When GaAl4N5 in Imm2 is calculated with PBEsol, the lowest optical-branch frequency at the BZ center (negative for an imaginary mode) is 154.1 cm^-1, the mean electronic dielectric constant ε∞ is 4.861, the Tr(κL)/3 at 300 K is 100.7 W/mK, the Tr(κL)/3 at 300 K with zero isotopic mass variance is 103.8 W/mK and the mean long-wavelength refractive index is 2.205. We ran SevenNet-0 (machine-learned potential) on O1 Sb1 Se1 in I4/mmm (at the lattice parameters of SbSO) and found that its lowest optical-branch frequency at the BZ center (negative for an imaginary mode) is 40.98 cm^-1. When manganese metal in R-3m (ε_biax = +2% in the (0001) plane) is calculated with MEAM (force field), the lowest optical-branch frequency at the BZ center (negative for an imaginary mode) is 78.69 cm^-1. When LiAgAl2S4 in I-4 is calculated with r²SCAN, the lowest optical-branch frequency at the BZ center (negative for an imaginary mode) is 68.53 cm^-1.